First-principles data

| Crystal | Symmetry | Case | Functional | Remark | Calculated energy band gap [eV] |
|---|---|---|---|---|---|
| TaW2S4Se2 | Cm, no. 8 | sheet, N = 2 layers | HISS | - | 0.00 |
| MnNi5 | Cmmm | (010) surface, 20.9 Å film | HSE06 hybrid DFT | - | 0.00 |
| cubic Zr2C | Fd-3m | (001) surface, 4.7 Å film | HSE06 hybrid DFT | doubtful: the gap is so narrow that the bands may be crossed or inverted | 0.11 |
| Ti3VC3 | Cmcm, no. 63 | (001) surface, t_film = 10.8 Å | r2SCAN meta-GGA | - | 0.00 |
| Al5PAsSb3 | Imm2 | (010) surface, 6.3 Å film | DFT (PBEsol) | - | 0.00 |
| MgRu2Al3 | P4/mmm, no. 123 | (101) surface, t_film = 11.7 Å | HISS | - | 0.00 |
| Ti3Rh2Pd | P4/mmm, no. 123 | (110) surface, t_film = 8.2 Å | r2SCAN+SOC | - | 0.00 |
| ScFeO3 | Pnma, no. 62 | - | DFT (PBEsol) | - | 0.00 |
| La3Pt2Cu4 | C2/m | (110) surface, 7.9 Å film | HSE06 hybrid DFT | - | 0.00 |
| BaCdCr2O8 | I-4m2 | - | r2SCAN+rVV10 | - | 2.57 |
| PtNi3 | R-3m, no. 166 | (10-10) surface, t_film = 5.3 Å | HISS | - | 0.00 |
| CdAlCl4 | P-1, no. 2 | sheet, 1 monolayer | DFT-LDA | - | 2.85 |
| Co2Pt2Ni7 | C2/m, no. 12 | (100) surface, t_film = 11.4 Å | HSE06 hybrid DFT | - | 0.00 |
| SnPtS2Se2 | Cm | sheet, 1 layer | HSE06+D3 | - | 1.69 |
| Cu2ZnGeS2TeSe | P1, no. 1 | - | DFT (PBEsol) | doubtful: the gap is so narrow that the bands may be crossed or inverted | 0.02 |
| FeCo4Ge | C2/m, no. 12 | (100) surface, t_film = 14.9 Å | r2SCAN meta-GGA | - | 0.00 |